DFT results

1. Pr2InSb4 (#115): PBEsol formation energy -0.7 eV per atom
2. Li2Ba2TeO6 (#166): HSE06 formation energy -2.1 eV per atom
3. LaMn2PdO6 (#71): r2SCAN formation energy -2.2 eV per atom
4. Cs2Cr3SnO12 (#155): r2SCAN formation energy -1.9 eV per atom
5. ordered Sr0.25Ca0.75S (#221): HSEsol formation energy -2.4 eV per atom
6. KCuF4 (I4/mcm): r2SCAN formation energy -2.2 eV per atom
7. AgPd3S4 (#223): r2SCAN formation energy -0.3 eV per atom
8. LaMnCoSi2 (P4/nmm): r2SCAN formation energy -0.6 eV per atom
9. SbCl3F6 (#14): r2SCAN+D4 formation energy -1.6 eV per atom
10. Gd2CrS4 (#122): PBE formation energy -1.6 eV per atom
11. Lu4Ni3O9 (P-1): r2SCAN formation energy -2.7 eV per atom
12. LiNiVF6 (#102): r2SCAN+U formation energy -2.9 eV per atom
13. PaRu3B2 (P6/mmm): r2SCAN formation energy -0.6 eV per atom
14. Li4NiCo3O8 (#166): r2SCAN formation energy -1.7 eV per atom
15. LiMg3Mn2H12 (#115): r2SCAN formation energy -0.2 eV per atom
16. Hf3Ru2Ge3 (Cmcm): PBE formation energy -0.6 eV per atom